Hf$_{2}$Pt$_{2}$Se$_{7}$Te (#156) by r2SCAN+rVV10 => calculated VBM–CBM gap 0.00 eV
trigonal Mg₆SSeTe₄ (P3m1, no. 156) by PBEsol => calculated VBM–CBM gap 1.73 eV